{"formula": "amorphous SiO2 with 4.1 OH per nm²", "case": "reaction O-H* + O-SiI3* → (O)2SiI2* + HI (later ligand exchange; following O-H* + SiI4 → O-SiI3* + HI; the grafted Si is bonded to one O of the surface), 1.45 nm² cell", "xc": "transition-state theory on r2SCAN+rVV10", "remark": "this method missed its lab check on barriers; one patch of a glass that a learned potential made", "log10 of the rate constant of crossing the barrier in s⁻¹ (100 °C)": -5.3, "log10 of the rate constant of crossing the barrier in s⁻¹ (200 °C)": -1.7, "log10 of the rate constant of crossing the barrier in s⁻¹ (300 °C)": 0.6, "log10 of the rate constant of crossing the barrier in s⁻¹ (400 °C)": 2.2}
{"formula": "Ge(001) 2×1 surface without co-adsorbates", "case": "reaction CH2* → CH* + H* (decomposition of an adsorbed fragment; the group's H moves to a surface Ge atom that is two bonds from its site) bridging the two atoms of one dimer (Ge and Ge), 2.56 nm² supercell", "xc": "transition-state theory on HSE06-D3(BJ)//r2SCAN+rVV10", "remark": "r2SCAN+rVV10 missed its lab check on barriers; other bonds change too; the surface rearranged as it relaxed", "log10 of the rate constant of crossing the barrier in s⁻¹ (from the start of the path, 300 °C)": -9.6, "log10 of the rate constant of crossing the barrier in s⁻¹ (from the start of the path, 400 °C)": -6.2, "log10 of the rate constant of crossing the barrier in s⁻¹ (from the start of the path, 500 °C)": -3.7}
{"formula": "hydroxylated α-Al2O3(0001) with 15.3 bridging OH per nm²", "case": "reaction O-H* + (O)2Ta(NtBu)(NEt2)* → (O)3Ta(NtBu)* + HNEt2 (later ligand exchange; following O-H* + Ta(NtBu)(NEt2)3 → O-Ta(NtBu)(NEt2)2* + HNEt2 and then O-H* + O-Ta(NtBu)(NEt2)2* → (O)2Ta(NtBu)(NEt2)* + HNEt2; the grafted Ta is bonded to two O and one OH of the surface), cell area 1.37 nm²", "xc": "transition-state theory on rev-vdW-DF2//r2SCAN+rVV10", "remark": "r2SCAN+rVV10 missed its lab check on barriers; the products lie above the transition state", "log10 of the rate constant of crossing the barrier in s⁻¹ (100 °C)": 11.1, "log10 of the rate constant of crossing the barrier in s⁻¹ (200 °C)": 11.4, "log10 of the rate constant of crossing the barrier in s⁻¹ (300 °C)": 11.7, "log10 of the rate constant of crossing the barrier in s⁻¹ (400 °C)": 11.9}
{"formula": "hydroxylated monoclinic-phase HfO2 (-111), OH site density 2.3 per nm² terminal plus 2.3 per nm² bridging", "case": "reaction O-H* + Fe(iPr-amd)2 → O-Fe(iPr-amd)* + HiPr-amd (first ligand exchange; iPr-amd = N,N'-diisopropylacetamidinato), 1.31 nm² supercell", "xc": "transition-state theory on ωB97M-V//r2SCAN+rVV10", "remark": "r2SCAN+rVV10 missed its lab check on barriers; crowded by its periodic images; the products lie above the transition state", "log10 of the rate constant of crossing the barrier in s⁻¹ (from the adsorbed state, 100 °C)": 5.7, "log10 of the rate constant of crossing the barrier in s⁻¹ (from the adsorbed state, 200 °C)": 7.2, "log10 of the rate constant of crossing the barrier in s⁻¹ (from the adsorbed state, 300 °C)": 8.3, "log10 of the rate constant of crossing the barrier in s⁻¹ (from the adsorbed state, 400 °C)": 9.0}
{"formula": "otherwise H-covered 3C-SiC(001)-2×1", "case": "reaction SiH3* + H* → SiH2* + H2(g) (elimination from an adsorbed fragment; the group's H leaves with the other site's H) at the two atoms of one dimer (Si-SiH3 and Si-H), 1.52 nm² cell", "xc": "transition-state theory on r2SCAN+rVV10", "remark": "not checked against measurements", "log10 of the rate constant of crossing the barrier in s⁻¹ (1100 °C)": 2.8, "log10 of the rate constant of crossing the barrier in s⁻¹ (1350 °C)": 4.4, "log10 of the rate constant of crossing the barrier in s⁻¹ (1600 °C)": 5.6}
{"formula": "otherwise clean GaSb(110)", "case": "reaction CH3* → CH2* + H* (decomposition of an adsorbed fragment; the group's H moves to a surface Ga atom that is two bonds from its site, and its C atom bonds to a surface Sb atom that is bonded to its site) at two bonded surface atoms (Ga-CH3 and Sb-H), 1.58 nm² cell", "xc": "transition-state theory on RPBE//r2SCAN+rVV10", "remark": "r2SCAN+rVV10 missed its lab check on barriers; a structure isn't fully relaxed", "log10 of the rate constant of crossing the barrier in s⁻¹ (400 °C)": -9.5, "log10 of the rate constant of crossing the barrier in s⁻¹ (550 °C)": -5.4, "log10 of the rate constant of crossing the barrier in s⁻¹ (700 °C)": -2.5}
{"formula": "(2×1)-reconstructed Si(001) slab with the remaining surface sites capped by H atoms", "case": "reaction Ga(CH3)2* + H* → GaCH3* + CH4(g) (elimination from an adsorbed fragment; the group's CH3 leaves with the other site's H) at neighbouring atoms of two dimers in one row (Ge-Ga(CH3)2 and Ge-H), cell area 2.36 nm²", "xc": "transition-state theory on HSE06-D3(BJ)//r2SCAN+rVV10", "remark": "not checked against measurements", "log10 of the rate constant of crossing the barrier in s⁻¹ (400 °C)": 0.1, "log10 of the rate constant of crossing the barrier in s⁻¹ (600 °C)": 2.9, "log10 of the rate constant of crossing the barrier in s⁻¹ (800 °C)": 4.7, "log10 of the rate constant of crossing the barrier in s⁻¹ (1000 °C)": 5.9}
{"formula": "(0001) surface of β-Si3N4 covered with NH2 (6.0 nm⁻²) and NH (6.0 nm⁻²)", "case": "reaction N-Zr(C5H5)(NMe2)2* + N2H4 → N-Zr(C5H5)(NMe2)(NHNH2)* + HNMe2 (co-reactant's ligand exchange; following N-H* + ZrCp(NMe2)3 → N-Zr(C5H5)(NMe2)2* + HNMe2; the grafted Zr is bonded to one NH of the surface), cell area 1.50 nm²", "xc": "transition-state theory on HSE06-D3(BJ)//r2SCAN+rVV10 with a ωB97M-V cluster correction", "remark": "r2SCAN+rVV10 missed its lab check on barriers", "log10 of the rate constant of crossing the barrier in s⁻¹ (from the adsorbed state, 300 °C)": 4.6, "log10 of the rate constant of crossing the barrier in s⁻¹ (from the adsorbed state, 400 °C)": 5.7}